La3YSc4S12 [Pm] by rSCAN (remark: doubtful: it includes the strain energy of another functional's geometry) -> formation energy -2.38 eV/atom